Simulation summary

| Compound | Space group | Theory | Remark | Formation energy [eV/atom] |
|---|---|---|---|---|
| TaNb5C6 | R32 | PET-OMat-S (machine-learned potential) | doubtful: the cells may differ in a second way, such as a distortion that only some of them made, so their differences needn't come from the stated change | -0.4 |
| YFe2Al2 | #139 | r2SCAN meta-GGA | - | -0.1 |
| CaSiCl6 | #225 | PBEsol+D3 | doubtful: it includes the strain energy of another functional's geometry | -1.5 |
| BaCaMg4As4 | #65 | DFT-LDA | doubtful: it includes the strain energy of another functional's geometry | -0.9 |
| Hf3Te4 | #166 | HSE06 hybrid DFT | doubtful: it includes the strain energy of another functional's geometry | -0.6 |
| MnNi2Co | #139 | DFT (PBEsol) | - | 0.0 |
| CaAgBi | #186 | r2SCAN meta-GGA | - | -0.7 |
| ZrNbCAs | #156 | PET-MAD-S 1.6 (machine-learned potential) | - | -1.0 |
| TiNi3SiGe | #187 | DFT (PBEsol) | - | -0.3 |
| Zn2Hg2SSe3 | #156 | r2SCAN meta-GGA | - | -0.5 |
| VMoB2 | Amm2 | RPA@r²SCAN | - | -0.7 |
| Mg3IrAu2 | #123 | r2SCAN meta-GGA | - | -0.6 |
| Al4InGaN2 | P-6m2 | DFT-LDA | doubtful: it includes the strain energy of another functional's geometry | -0.5 |
| CdPd5AlGa | #107 | DFT (PBEsol) | - | -0.6 |
| TaRe3Se6Te2 | P-6m2 | HSE06+D3(BJ) | doubtful: it includes the strain energy of another functional's geometry | -0.2 |
| BaPtO3 | #63 | DFT-LDA | doubtful: it includes the strain energy of another functional's geometry | -1.9 |